PbSnTi2O6 (P4/mmm) | DFT-LDA | calculated smallest direct gap: 1.049 eV
HgZnS2 (P63mc), +6.75% shear strain between [1-100] and [0001] | DFT (PBEsol) | calculated smallest direct gap: 0.361 eV
CaLaPd₄Ge₄ (C2/m, monoclinic) | PET-OMat-S (machine-learned potential) | volume: 19.6 Å³ per atom
α-gallium arsenate (P3₁21, trigonal), ε_biax = -2% in the (0001) plane | DFT (PBE) | energy relative to the unstrained cell: 2.683 meV/atom | mean in-plane stress, positive in tension: -1.242 GPa
Pb₂BiNbO₆ (Pmm2, orthorhombic), P = 2 GPa | rev-vdW-DF2 | volume: 16.4 Å³ per atom
NiAl₂ (P3̄m1, trigonal) | DFT (PBE) | formation energy: -0.31 eV per atom
Ti₃MoN₂ (Imm2, orthorhombic), +3% strain along the [001] axis, no transverse cell relaxation | revTPSS | density of states within about 0.2 eV of the Fermi level: 0.703 states/eV per atom
Pb₃SeTe₂ (P6̄m2, hexagonal) | rev-vdW-DF2 | formation energy: -0.47 eV per atom